{"compound": "Mn6Si3Ge", "space_group": "R3m", "method": "SCAN+rVV10", "remark": "doubtful: it includes the strain energy of another functional's geometry", "energy of mixing from Mn3Ge2 and Mn3Si2 in the R-3m structure [meV/atom]": 1.379}